Computed values

At the r2SCAN+rVV10 level, TaNi2Se2S (space group P2_1/m) shows a small-sphere absorption in water over the 400–700 nm range of 10 μm²/μm³ and a small-sphere absorption in water over the 700–1350 nm range of 5.2 μm²/μm³. According to r2SCAN, NaZnVO4 (space group I-4) has a mean Bader basin volume V_Bader of Na of 9.5 Å³, a mean Bader basin volume V_Bader of Zn of 11.3 Å³, a mean Bader basin volume V_Bader of V of 7.6 Å³ and a mean Bader basin volume V_Bader of O of 18.6 Å³.